Computed values

| Crystal | Space group | Case | Functional | Remark | Result | observed |
|---|---|---|---|---|---|---|
| tetragonal AuPt | P4/mmm, No. 123 | - | PET-MAD-S 1.6 (machine-learned potential) | - | cell volume per atom 16.5 Å3/atom | - |
| trigonal IMgPZn (112̄0) surface | P3m1, No. 156 | thickness t = 4.3 Å | PBEsol | - | mean distance to the closest neighbouring atom 2.372 Å; film thickness measured between the outermost atomic centers 2.938 Å; closest atom–atom distance 2.197 Å | - |
| hexagonal CoMn (112̄0) surface | P6̄m2, No. 187 | thickness t = 8.5 Å | PBEsol | doubtful | D(E) averaged from about 0.2 eV below to about 0.2 eV above EF 1.938 states/eV per atom | - |
| orthorhombic Ge₂NiPd | Pmn2₁, No. 31 | - | LDA | doubtful: it includes the strain energy of another functional's geometry | formation energy from the elements -0.40 eV atom⁻¹ | - |
| rhombohedral zinc metastannate (ZnSnO₃) | R32, No. 155 | chlorine on the oxygen site (site 2 of 2), 1 of 24 replaced | PBE | - | computed largest spacing between adjacent energy levels near the Fermi level 0.912 eV; computed HOMO-LUMO gap 0.000 eV | ZnSnO3 (phase not stated): band gap 3.5 eV (1e+20 carriers per cm³) |
| rutile hafnia (001) surface | P4₂/mnm, No. 136 | thickness t = 8.0 Å | PBE | doubtful: it includes the strain energy of another functional's geometry | surface energy 1.93 J/m² | - |
| ordered In₀.₅Ga₀.₅Te | - | freestanding sheet | HSE06 | doubtful | IP 5.73 eV | - |
| monoclinic TaTe₄W | Cm, No. 8 | - | PBE+D3(BJ) | - | formation energy from the elements -0.20 eV atom⁻¹ | - |
| anti-NiAs-type rhodium monoboride (101̄0) surface | - | thickness t = 11.6 Å | PBEsol | - | mean distance to the closest neighbouring atom 2.081 Å; film thickness measured between the outermost atomic centers 10.51 Å; closest atom–atom distance 1.952 Å | - |
| rhombohedral As₂BGa | R3m, No. 160 | neutral arsenic antisite on the gallium site, 28-atom cell, chemical potentials of the pure elements | PBEsol | - | formation enthalpy 1.89 eV | - |
| monoclinic ordered WS₁.₅Se₀.₅ | Cm, No. 8 | freestanding sheet, 2-layer slab | rev-vdW-DF2 | - | computed minimum direct band gap 1.479 eV | - |
| vacancy-ordered double perovskite Cs2WCl6 | Fm-3m | - | r²SCAN | - | D(E) averaged from about 0.2 eV below to about 0.2 eV above EF 1.478 states/eV per atom | - |
| wurtzite BP | P63mc | (10-10) surface, 11.0 Å film | r²SCAN | - | IP 5.15 eV | - |
| tetragonal PbSn₄Te₅ (110) surface | I4/mmm, No. 139 | thickness t = 12.9 Å | SCAN | doubtful: it includes the strain energy of another functional's geometry | surface energy 0.13 J/m² | - |
| tetragonal Cu₅Ni (110) surface | P4/mmm, No. 123 | thickness t = 3.6 Å | PBEsol | - | work function Φ 4.92 eV | - |
| monoclinic AgAl₂Cu (010) surface | Cm, No. 8 | thickness t = 4.4 Å | PBE | - | surface energy 0.94 J/m² | - |
| W3MoSe4TeS3 | Pm | - | PBE+D3(BJ) | - | reciprocal of the direction-averaged inverse hole effective mass 0.879 m0; energy relative to the composition-weighted average of W₃MoSe₄Te₄ and W₃MoSe₄S₄ in their Pm forms 5.419 meV/atom | - |
| cubic iridium monosilicide (IrSi) | P2₁3, No. 198 | (001)-oriented surface, thickness t = 4.7 Å | PBEsol | - | IP 4.88 eV | - |
| monoclinic zirconium dioxide | - | yttrium on the zirconium site, 1 of 8 replaced | MACE-MPA-0 (machine-learned potential) | - | ΔE_sub 1.28 eV | - |
| rhombohedral S₆SnTaTi | R3, No. 146 | - | r2SCAN+D3(BJ) | - | D(E) averaged from about 0.2 eV below to about 0.2 eV above EF 0.195 states/eV per atom | - |
| YAl4N5 | C2/m | (100) surface, 8.7 Å film | r²SCAN | doubtful: so small a gap may close between the k-points | computed band gap Eg 0.03 eV | - |
| MoN₂Ti | - | (101̄0)-oriented slab, thickness ~7 Å, C replacing the outermost N atoms | PBE | - | work function Φ 4.42 eV | - |
| wurtzite indium arsenide (101̄0) surface | P6₃mc, No. 186 | thickness t = 11.2 Å | r2SCAN+rVV10 | - | EA 4.26 eV | InAs (zincblende, F-43m): electron affinity 4.9 eV (298 K) |
| rhombohedral B₂NP | R3m, No. 160 | - | PBE | - | cell volume per atom 8.9 Å3/atom | - |
| monoclinic GaS₄Sb₃Te₂ | Cm, No. 8 | - | r2SCAN+D4 | - | cell volume per atom 26.4 Å3/atom | - |
| rhombohedral ordered HgS₀.₅Te₀.₅ (112̄0) surface | R3m, No. 160 | thickness t = 6.5 Å | PBE+D3 | - | computed minimum direct band gap 0.816 eV | - |
| rhombohedral CIn₂S (112̄0) surface | R3m, No. 160 | thickness t = 11.5 Å | WC | - | computed band gap Eg 0.29 eV | - |
| tetragonal As₂CaPd₂ | I4/mmm, No. 139 | - | r²SCAN | - | D(E) averaged from about 0.4 eV below to about 0.4 eV above EF 0.391 states/eV per atom | - |
| monoclinic HgSeTe₂Zn₂ | Cm, No. 8 | neutral mercury antisite on the selenium site, +4.5% biaxial strain in the (101̄0) plane of the ordered structure, 24-atom supercell | PBEsol | - | average outward breathing displacement of the defect's nearest neighbours 0.133 Å; largest atomic shift in the host crystal 0.405 Å | - |
| epsilon-InSe | P-6m2 | sheet, 1 layer | LDA | - | reciprocal of the direction-averaged inverse hole effective mass 3.713 m0 | - |
| monoclinic ordered Hf₀.₅Zr₀.₅S₂ | C2/m, No. 12 | freestanding sheet, 3-layer slab | r2SCAN+D3(BJ) | - | computed minimum direct band gap 1.453 eV | - |
| TiIrO4 | Cmmm | (010) surface, 6.5 Å film | PBE | - | work function Φ 6.05 eV | - |